formula; case; method; remark; result
N vacancy complexed with added fluorine near the interface of a Si3N4 film with its Si(001) substrate; Si side of interface 1, d = 0.1 Å; r²SCAN; "one site in one model; not checked against measurements"; "binding energy (positive if bound) relative to interstitial F 4.5 Å into the amorphous Si3N4 (Fermi level at the VBM of Si) 2.76 eV; binding energy (positive if bound) relative to interstitial F 4.5 Å into the amorphous Si3N4 (Fermi level at mid-gap of Si) 2.48 eV; binding energy (positive if bound) relative to interstitial F 4.5 Å into the amorphous Si3N4 (Fermi level at the CBM of Si) 1.90 eV"
dicobalt hexacarbonyl tert-butylacetylene adsorbed on bare bixbyite In2O3(111); adsorbed without dissociation, 0.56/nm²; HSE06-D3//r2SCAN+rVV10; "not checked against measurements; at best metastable, as a reacted form is lower in r2SCAN+rVV10; a bond of the surface opens"; adsorption energy (negative if bound) -1.92 eV